Calculated properties

[SevenNet-l3i5 (machine-learned potential)] 3C-SiC (space group F-43m): ΔE (vs. P3m1 phase) = -1.21 meV per atom